Computed values

Crystal; Symmetry; Method; Remark; ΔH_f [eV atom⁻¹]
SnBa₂TeS₆; Pmn2₁, No. 31; SevenNet-l3i5 (machine-learned potential); -; -1.0
Ga6N2P3Sb; Pm; MACE-MPA-0 (machine-learned potential); -; -0.2
Na₂SiSe₃; Cmc2₁, No. 36; PBEsol+D3(BJ); doubtful: it includes the strain energy of another functional's geometry; -0.8
GaRu₂V; Pm3̄m, No. 221; r²SCAN; -; -0.5